Computed values

Cu4Ca2SiGeS8 (Amm2) by LDA => hole effective mass m_h* harmonically averaged over directions 0.744 m₀
CaPb3Ge2O8 (C2), +1% uniaxial strain along [010] by HSE06 => mean atomic volume 15.6 Å³/atom